DFT results

ZnScGaO4 (No. 74) by MACE-MPA-0+D3(BJ) (machine-learned potential) => transverse speed of sound in a polycrystal 3.724 km/s, elastic Debye temperature 552.4 K
La2Ni4Si3Ge (Amm2) by PET-OMat-S (machine-learned potential) => transverse speed of sound in a polycrystal 2.800 km/s, elastic Debye temperature 364.7 K
Na2Sb2TeSe3 (No. 6) by DFT (PBEsol) => transverse speed of sound in a polycrystal 2.044 km/s, elastic Debye temperature 226.3 K
SnPbAl4O8 (Pm) by SevenNet-0+D3(BJ) (machine-learned potential) => transverse speed of sound in a polycrystal 2.674 km/s, elastic Debye temperature 365.7 K
InGaSTe (Pmn21) by DFT (PBEsol) => transverse speed of sound in a polycrystal 1.953 km/s, elastic Debye temperature 219.7 K
Hf3ZrMn8 (No. 156) by PET-OMat-S (machine-learned potential) => transverse speed of sound in a polycrystal 1.953 km/s, elastic Debye temperature 271.7 K
In8PN3As4 (No. 160) by PET-OMAD-S (machine-learned potential) => transverse speed of sound in a polycrystal 2.033 km/s, elastic Debye temperature 240.1 K
Si6Ge3CSn2 (No. 8) by PET-OMat-S (machine-learned potential) => transverse speed of sound in a polycrystal 3.188 km/s, elastic Debye temperature 379.6 K
ZnNiCr4Se8 (No. 216) by PET-OMat-S (machine-learned potential) => transverse speed of sound in a polycrystal 2.247 km/s, elastic Debye temperature 274.3 K
SnGe2O6 (No. 5) by DFT (PBE) => transverse speed of sound in a polycrystal 1.997 km/s, elastic Debye temperature 264.1 K
ScGaAl2O6 (No. 146) by DFT (PBEsol) => transverse speed of sound in a polycrystal 4.864 km/s, elastic Debye temperature 762.3 K
Cd4Se3S (No. 215) by DFT (PBEsol) => transverse speed of sound in a polycrystal 1.700 km/s, elastic Debye temperature 189.4 K
Cd3Hg3S3Te2Se (No. 157) by PET-OMAD-S (machine-learned potential) => transverse speed of sound in a polycrystal 1.422 km/s, elastic Debye temperature 156.2 K
Si7Ge (P-43m) by PET-OMat-S (machine-learned potential) => transverse speed of sound in a polycrystal 4.673 km/s, elastic Debye temperature 559.9 K
Ti4NbRuC3N3 (No. 6) by PET-MAD-S 1.6 (machine-learned potential) => transverse speed of sound in a polycrystal 4.721 km/s, elastic Debye temperature 721.7 K
SnSiGe2 (No. 8) by PET-OMAD-S (machine-learned potential) => transverse speed of sound in a polycrystal 2.580 km/s, elastic Debye temperature 294.2 K
Y3InGa3AlN8 (Pm) by PET-MAD-S 1.6+D3(BJ) (machine-learned potential) => transverse speed of sound in a polycrystal 2.938 km/s, elastic Debye temperature 407.7 K
Na2AlGaSi4O12 (No. 5) by MACE-MPA-0 (machine-learned potential) => transverse speed of sound in a polycrystal 4.524 km/s, elastic Debye temperature 678.7 K
LaCuPt4 (No. 65) by PET-OMat-S (machine-learned potential) => transverse speed of sound in a polycrystal 1.998 km/s, elastic Debye temperature 252.9 K
NbV2C3 (No. 71) by PET-MAD-S 1.6 (machine-learned potential) => transverse speed of sound in a polycrystal 4.717 km/s, elastic Debye temperature 728.1 K
HfZrMo3W (R3m) by SevenNet-0 (machine-learned potential) => transverse speed of sound in a polycrystal 1.849 km/s, elastic Debye temperature 236.3 K
Ba4TiNbSn2O12 (No. 139) by MACE-MPA-0 (machine-learned potential) => transverse speed of sound in a polycrystal 3.635 km/s, elastic Debye temperature 493.8 K
Cd5Hg3SSeTe6 (No. 1) by MACE-MPA-0+D3(BJ) (machine-learned potential) => transverse speed of sound in a polycrystal 1.381 km/s, elastic Debye temperature 144.4 K
Na2Sb2Te3Se (No. 6) by DFT (PBEsol) => transverse speed of sound in a polycrystal 1.865 km/s, elastic Debye temperature 200.0 K